DFT results

With r²SCAN, we obtain for a sulfur-on-oxygen substitution in monoclinic zirconium(IV) oxide (lowest-energy configuration for each charge state) (remark: not checked against measurements) a lowest principal value of the elastic dipole (positive if it expands the crystal) (charge +2, Fermi level at the valence band top) of 4.2 eV, a middle principal value of the elastic dipole (positive if it expands the crystal) (charge +2, Fermi level at the valence band top) of 10.2 eV and a highest principal value of the elastic dipole (positive if it expands the crystal) (charge +2, Fermi level at the valence band top) of 17.3 eV.